Calculated properties

Crystal & System & Method & Remark & Result \\
\hline
amorphous Ta$_2$O$_5$ with 4.7 OH/nm² & reaction [C2H5O]* + MoCl5 → Cl* + [C2H5O]MoCl4 at a full inhibitor layer of ethanol (bound by EtOH + OH* → C2H5O* + H2O; 4.7 per nm²), less one molecule per cell,, 1.27 nm² supercell, gas pressure 10 Pa & transition-state theory on optB88-vdW//r2SCAN+rVV10 & not checked against measurements; from a constrained structure, not a true saddle; one patch of a glass that a learned potential made; the slab has a lower form; the top may be a constrained point on the way into the layer; with estimated vibrations & activation energy of the reaction from the adsorbed state, from the local Arrhenius slope at 400 °C 0.86 eV; common logarithm of the forward reaction rate coefficient (per second, from the adsorbed state) at 400 °C 5.5 \\
bare C54-TiSi2(001) & H2O adsorbed on a full inhibitor layer of butylphosphonic acid (bound by BuPO3H2 → PC4H10O3* + H*; 3.8 per nm²), 1.57 nm² cell & transition-state theory on optB88-vdW//r2SCAN+rVV10 & r2SCAN+rVV10 missed its lab check on layers' densities and losses; includes a rearrangement of the surface; the slab has a lower form & Arrhenius E$_a$ for molecular desorption at 250 °C 0.65 eV; log10 k$_{des}$ (k$_{des}$ in s⁻¹) for desorption of the intact molecule at 150 °C 9.0; log10 k$_{des}$ (k$_{des}$ in s⁻¹) for desorption of the intact molecule at 250 °C 10.5; log10 k$_{des}$ (k$_{des}$ in s⁻¹) for desorption of the intact molecule at 350 °C 11.5; log10 k$_{des}$ (k$_{des}$ in s⁻¹) for desorption of the intact molecule at 450 °C 12.2 \\
Si(100)-(2×1) surface with one OH and one H per dimer and all OH groups aligned on one side of the row & reaction O-H* + RuCp2 → O-Ru(C5H5)* + CpH (RuCp2 = bis(cyclopentadienyl)ruthenium), slab cell with a surface area of 1.18 nm² & rev-vdW-DF2//r2SCAN+rVV10 & not checked against measurements & reaction energy with the products still adsorbed, referenced to the separated reactants 0.45 eV; reaction energy between isolated reactants and isolated products 2.05 eV; energy of the separated products relative to the separated reactants, with surface annealing 1.63 eV; desorption energy of the gaseous by-product 1.61 eV \\
H-terminated Si$_{0.5}$Ge$_{0.5}$(100)-(2×1) (one H per dimer atom) & reaction Ge-H* + MoOCl4 → Ge-MoOCl3* + HCl, 1.22 nm² supercell, gas pressure 10 Pa & transition-state theory on optB88-vdW//r2SCAN+rVV10 & r2SCAN+rVV10 missed its lab check on sticking probabilities; one random arrangement of the alloy; with estimated vibrations & log10(k$_{rev}$/s⁻¹) at 250 °C 6.3; log10 of the reaction probability per impingement at T = 250 °C -2.9 \\
bare (0001) face of ruthenium & dicobalt hexacarbonyl tert-butylacetylene adsorbed on a full inhibitor layer of butanethiol (bound by BuSH → C4H9S* + ½ H2; 5.7 per nm²), slab cell with a surface area of 1.57 nm² & rev-vdW-DF2//r2SCAN+rVV10 & not checked against measurements & non-dissociative adsorption energy (negative if bound) -0.60 eV \\
amorphous SiO$_2$ with 4.1 OH/nm² & reaction O-H* + Ru(EtCp)2 → O-Ru(EtCp)* + EtCpH (Ru(EtCp)2 = bis(ethylcyclopentadienyl)ruthenium) at a full inhibitor layer of 2,2,6,6-tetramethyl-3,5-heptanedione (enol) (bound by Hthd + OH* → C11H19O2* + H2O; 1.4 per nm²), less one molecule per cell,, 1.45 nm² supercell, gas pressure 10 Pa & transition-state theory on optB88-vdW//r2SCAN+rVV10 & not checked against measurements; one patch of a glass that a learned potential made; the slab has a lower form; with estimated vibrations & log10 of the desorption rate constant of the gaseous product in s⁻¹ at 250 °C -2.4 \\
amorphous WO3 with 4.1 OH per nm² (a model of tungsten's native oxide), carrying the product of MoO2(acac)2 → MoO2(acac)* + acac* & H2 adsorbed, slab cell with a surface area of 1.46 nm² & ωB97M-V//r2SCAN+rVV10 & not checked against measurements; one patch of a glass that a learned potential made; the precursor's own reaction is doubtful & non-dissociative adsorption energy (negative if bound) -0.08 eV \\
clean TiN (100) facet & reaction C4H10N* → C4H8 + NH2* at a full inhibitor layer of butylamine (bound by BuNH2 → C4H10N* + ½ H2; 5.6 per nm²), slab cell with a surface area of 1.78 nm² & transition-state theory on r2SCAN+rVV10 & this method missed its lab check on layers' densities and losses; with estimated vibrations & log10 of the net rate per site in s⁻¹ at 150 °C, for this reaction in the absence of competing ones -16.2; log10 of the net rate per site in s⁻¹ at 250 °C, for this reaction in the absence of competing ones -10.7; log10 of the net rate per site in s⁻¹ at 350 °C, for this reaction in the absence of competing ones -6.9; log10 of the net rate per site in s⁻¹ at 450 °C, for this reaction in the absence of competing ones -4.2 \\
aminated monoclinic HfO2(001), with 3.8 bridging NH2 and 3.8 bridging OH per nm² & Mo(CO)6 adsorbed, 1.06 nm² cell & r2SCAN+rVV10 & the slab has a lower form & closest approach of the molecule's O to any surface Hf atom 3.01 Å; adsorbate net charge from Bader analysis -0.03 e \\
bare cubic TaN(100), distorted versus amorphous SiO2 with 4.1 OH per nm² & initial uptake of Mo(C6H6)2 with no inhibitor, precursor at 10 Pa & transition-state theory on r2SCAN+rVV10 (no better than guessing on published processes) & this method missed its lab check on sticking probabilities; first steps on ideal surfaces, not a film's selectivity; one patch of a glass that a learned potential made; the limits are for a further step that takes 1 s or no time; the slab has a lower form; this approach missed its lab check on selectivity; uptake on SiO2 may be too low; uptake on TaN(100) is rough & lower bound on log₁₀(r_TaN(100)/r_SiO$_2$) at 150 °C 4.4; lower bound on log₁₀(r_TaN(100)/r_SiO$_2$) at 250 °C 4.4; lower bound on log₁₀(r_TaN(100)/r_SiO$_2$) at 350 °C 4.4; upper limit of log10 of the uptake rate on TaN(100) over that on SiO$_2$ at 150 °C 7.3; upper limit of log10 of the uptake rate on TaN(100) over that on SiO$_2$ at 250 °C 9.4; upper limit of log10 of the uptake rate on TaN(100) over that on SiO$_2$ at 350 °C 10.7 \\
bare (111) face of copper & tricarbonyl(trimethylenemethane)ruthenium adsorbed on a full inhibitor layer of butyltrihydroxysilane (bound by Si(nBu)(OH)3 → SiC4H11O3* + ½ H2; 5.4 per nm²), less one molecule per cell,, 1.48 nm² supercell, gas pressure 10 Pa & transition-state theory on rev-vdW-DF2//r2SCAN+rVV10 & not checked against measurements; the reference layer relaxed to a lower form; with estimated vibrations & log10 θ$_{eq}$ of the intact molecule at 250 °C, neglecting reactions -11.3 \\
W(110)-(2×1)-O (0.5 ML, threefold hollow sites) & reaction RuCp2 → C10H9Ru* + H* (by C-H scission, with the H going to the surface's O; RuCp2 = bis(cyclopentadienyl)ruthenium), slab cell with a surface area of 1.13 nm² & rev-vdW-DF2//r2SCAN+rVV10 & r2SCAN+rVV10 missed its lab check on barriers & activation barrier from the adsorbed state 0.58 eV; ΔE‡ relative to the separated reactants -0.04 eV \\
clean TiC (100) facet & Mo(CO)6 adsorbed, slab cell with a surface area of 1.21 nm² & transition-state theory on rev-vdW-DF2//r2SCAN+rVV10 & not checked against measurements & Arrhenius E$_a$ for molecular desorption at 250 °C 1.10 eV; log10 k$_{des}$ (k$_{des}$ in s⁻¹) for desorption of the intact molecule at 150 °C 6.9; log10 k$_{des}$ (k$_{des}$ in s⁻¹) for desorption of the intact molecule at 250 °C 9.5; log10 k$_{des}$ (k$_{des}$ in s⁻¹) for desorption of the intact molecule at 350 °C 11.1; log10 k$_{des}$ (k$_{des}$ in s⁻¹) for desorption of the intact molecule at 450 °C 12.3 \\
model of the native oxide film on cobalt, wurtzite CoO(0001) with bridging OH at a surface density of 5.7 nm⁻² & reaction O-H* + Hf(NMe2)4 → O-Hf(NMe2)3* + HNMe2 (Hf(NMe2)4 = tetrakis(dimethylamido)hafnium) at a full inhibitor layer of ethanol (bound by EtOH + OH* → C2H5O* + H2O; 5.7 per nm²), less one molecule per cell,, slab cell with a surface area of 1.40 nm² & r2SCAN+rVV10 & - & Bader charge on the reacting O atom in the transition state -1.30 e; Bader charge on the reacting H atom in the transition state 0.54 e; Bader charge on the reacting Hf atom in the transition state 2.49 e; Bader charge on the reacting N atom in the transition state -1.23 e \\
Cu2O(100) with 5.6 bridging OH per nm² (a model of copper's native oxide), carrying the product of O-H* + Mo(NtBu)2(NMe2)2 → O-Mo(NtBu)2(NMe2)* + HNMe2 & reaction Mo(NtBu)2(NMe2)* + H2 → MoH(NtBu)2* + HNMe2, slab cell with a surface area of 1.43 nm² & HSE06-D3(BJ)//r2SCAN+rVV10 & not checked against measurements; a higher saddle may lie on the way; an approximate top, which may be no true saddle & activation barrier from the adsorbed state 0.98 eV; ΔE‡ relative to the separated reactants 0.86 eV \\
bare (110) face of molybdenum & reaction CoCp2 → C10H9Co* + H* (by C-H scission; CoCp2 = bis(cyclopentadienyl)cobalt), slab cell with a surface area of 1.12 nm² & rev-vdW-DF2//r2SCAN+rVV10 & r2SCAN+rVV10 missed its lab check on barriers; crowded by its periodic images; the adsorbed molecule has a nearly broken bond & activation barrier from the adsorbed state 0.51 eV \\
bare (111) face of rhodium & reaction Hf(NMe2)4 → C8H23HfN4* + H* (by C-H scission; Hf(NMe2)4 = tetrakis(dimethylamido)hafnium) at a full inhibitor layer of butanethiol (bound by BuSH → C4H9S* + ½ H2; 7.0 per nm²), less one molecule per cell,, 0.99 nm² supercell, gas pressure 10 Pa & transition-state theory on rev-vdW-DF2//r2SCAN+rVV10 & not checked against measurements; a surface atom is drawn up, over an unknown barrier; from a constrained structure, not a true saddle; its electronic state is in doubt; r2SCAN+rVV10's magnetism here may be an artefact; the reference layer relaxed to a lower form; with estimated vibrations & common logarithm of the forward reaction rate coefficient (per second, from the adsorbed state) at 250 °C -32.4 \\
bare CoSi2(111), ending in a Si-Co-Si trilayer & reaction MoCl5 → MoCl4* + Cl*, 1.10 nm² cell & r2SCAN+rVV10 & - & d$_{TS}$(Mo–Cl) of the bond cleaved in the reaction 3.31 Å; lower limit on the imaginary-mode wavenumber at the TS 37 cm^-1; zero-point energy correction to the transition-state energy relative to the separated reactants 0.04 eV \\
O-MoOCl$_3$*-bearing amorphous TiO$_2$ surface with 4.1 OH per nm², made by O-H* + MoOCl$_4$ → O-MoOCl$_3$* + HCl & H2 adsorbed, slab cell with a surface area of 1.46 nm² & transition-state theory on r2SCAN+rVV10 & not checked against measurements; one patch of a glass that a learned potential made & log₁₀ of the Arrhenius prefactor for desorption of the intact molecule, in s⁻¹, at 250 °C 12.5; log10 k$_{des}$ (k$_{des}$ in s⁻¹) for desorption of the intact molecule at 150 °C 12.7; log10 k$_{des}$ (k$_{des}$ in s⁻¹) for desorption of the intact molecule at 250 °C 12.7; log10 k$_{des}$ (k$_{des}$ in s⁻¹) for desorption of the intact molecule at 350 °C 12.6; log10 k$_{des}$ (k$_{des}$ in s⁻¹) for desorption of the intact molecule at 450 °C 12.6 \\
bare (0001) face of cobalt & reaction HfCpCl3 → HfCl3* + C5H5* (HfCpCl3 = trichloro(cyclopentadienyl)hafnium), 0.84 nm² supercell, gas pressure 10 Pa & transition-state theory on optB88-vdW//r2SCAN+rVV10 & r2SCAN+rVV10 missed its lab check on sticking probabilities; from a constrained structure, not a true saddle; with estimated vibrations & common logarithm of the forward reaction rate coefficient (per second, from the adsorbed state) at 250 °C 5.6 \\
a-Si$_3$N$_4$ with 4.3 F/nm² and 4.3 NH/nm² & reaction N-H* + Hf(NEtMe)4 → N-Hf(NEtMe)3* + HNEtMe (Hf(NEtMe)4 = tetrakis(ethylmethylamido)hafnium), 1.16 nm² supercell, gas pressure 10 Pa & transition-state theory on HSE06-D3(BJ)//r2SCAN+rVV10 & r2SCAN+rVV10 missed its lab check on sticking probabilities; crowded by its periodic images; its edge-sharing tetrahedra may be unusually reactive; one patch of a glass that a learned potential made; the slab has a lower form; with estimated vibrations & activation energy of the reaction from the adsorbed state, from the local Arrhenius slope at 250 °C 0.59 eV; common logarithm of the forward reaction rate coefficient (per second, from the adsorbed state) at 250 °C 7.8; log10(k$_{rev}$/s⁻¹) at 250 °C 3.8; log10 of the reaction probability per impingement at T = 250 °C -1.2 \\
θ-TaN(0001) bearing a full NH overlayer in the N sites of the following layer & bis(ethylcyclopentadienyl)ruthenium adsorbed, slab cell with a surface area of 0.89 nm² & optB88-vdW//r2SCAN+rVV10 & not checked against measurements; a structure isn't fully relaxed; crowded by its periodic images; its electronic state is in doubt & non-dissociative adsorption energy (negative if bound) -1.19 eV \\
amorphous MoO3 with 4.1 OH per nm² (a model of molybdenum's native oxide) & reaction O-H* + RuCp2 → O-Ru(C5H5)* + CpH (RuCp2 = bis(cyclopentadienyl)ruthenium), 1.46 nm² cell & optB88-vdW//r2SCAN+rVV10 & r2SCAN+rVV10 missed its lab check on barriers; from a constrained structure, not a true saddle; its electronic state is in doubt; one patch of a glass that a learned potential made & ΔE‡ relative to the separated reactants 0.74 eV \\
4H-SiC(0001) slab with every top-layer silicon atom terminated by one OH group & reaction Mo(PhEt)2 → Mo(PhEt)* + PhEt (Mo(PhEt)2 = bis(ethylbenzene)molybdenum), 0.98 nm² supercell, gas pressure 10 Pa & transition-state theory on rev-vdW-DF2//r2SCAN+rVV10 & this method missed its lab check on sticking probabilities; a lower path may exist; an electron probably moves on adsorption; crowded by its periodic images; on the hexagonally stacked one of this polytype's two terraces; the path was followed in a higher electronic state; the saddle covers only part of the step; the saddle may be that of another motion & activation energy of the reaction from the adsorbed state, from the local Arrhenius slope at 250 °C 2.36 eV; common logarithm of the forward reaction rate coefficient (per second, from the adsorbed state) at 250 °C -9.4 \\
clean ruthenium (0001) versus OH-terminated amorphous SiO$_2$ (4.1 OH/nm²) & initial uptake of hydridodimethylaluminium with no inhibitor, at 10 Pa precursor & transition-state theory on r2SCAN+rVV10 (no better than guessing on published processes) & this method missed its lab check on sticking probabilities; first steps on ideal surfaces, not a film's selectivity; one patch of a glass that a learned potential made; the slab has a lower form; this approach missed its lab check on selectivity; uptake on Ru(0001) may be too high & base-10 logarithm of the uptake rate on Ru(0001) relative to SiO$_2$ at 150 °C 0.0; base-10 logarithm of the uptake rate on Ru(0001) relative to SiO$_2$ at 250 °C 0.0; base-10 logarithm of the uptake rate on Ru(0001) relative to SiO$_2$ at 350 °C 0.0 \\